First-principles data

[r²SCAN+rVV10] triclinic SbTe3 (#1): formation energy = -0.06 eV per atom
[r²SCAN] orthorhombic TiP2S6 (#43): formation energy = -0.70 eV per atom
[r²SCAN+rVV10] monoclinic InSe (10-1) surface (#12): surface energy = 0.35 J/m²
[r²SCAN+rVV10] monoclinic RbCO2N4 (11-3) surface (#15): ionization potential = 5.25 eV
[r²SCAN+rVV10] monoclinic Mg3ZrO5 (#12): computed band gap = 3.12 eV
[r²SCAN+U+rVV10] orthorhombic MnVI4 (#43): formation energy = -0.74 eV per atom
[r²SCAN] tetragonal Li2BeTiO4 (#82): formation energy = -2.82 eV per atom
[r²SCAN] tetragonal Fe5Ga2Si (#139): net magnetic moment = 0.00 μB per atom